Formula & Case & Functional & Remark & d_Cl-Al [Å] & Cl–Hf(surf) bond length [Å] & Height above the topmost non-hydrogen atom of the adsorbate-free surface [Å] \\
\hline
hydroxylated m-HfO2(001) slab with 7.6 bridge-bonded OH per nm² of surface & Cl atom (bonded to Al, and to Hf of the surface) of intact adsorbed AlCl3, surface coverage 0.95 nm⁻² & r2SCAN+rVV10 & at best metastable, as a reacted form is lower & 2.18 & 2.89 & 1.6 \\